compound, symmetry, system, theory, remark, result
zinc-blende CdS, F-43m, C on Cd's site, DD-RSH-CAM, -, distance between C and its nearest neighbor S in the +2 charge state 1.71 Å; off-center displacement of C (charge state +2) 0.86 Å; distance between C and its nearest neighbor S in the +1 charge state 1.77 Å; off-center displacement of C (charge state +1) 0.71 Å; distance between C and its nearest neighbor S in the 0 charge state 1.69 Å; off-center displacement of C (charge state 0) 1.95 Å
rhombohedral molybdenum disulphide, -, interstitial C, DD-RSH-CAM, -, distance between C and its nearest neighbor S in the 0 charge state 1.63 Å
freestanding 1T-SnS2 monolayer with one C adatom, -, -, HSE06, "the same atoms are lower as another defect; such sites, shapes and spins missed their lab check", "shortest C–S interatomic distance at charge -1 1.62 Å; out-of-plane height of C above the monolayer's outer atomic plane in the -1 charge state 0.62 Å; Bader partial charge on the C atom, cell charge -1 -0.66 e; total spin moment, charge state -2 0.0 μB; shortest C–S interatomic distance at charge -2 1.59 Å; out-of-plane height of C above the monolayer's outer atomic plane in the -2 charge state 0.61 Å"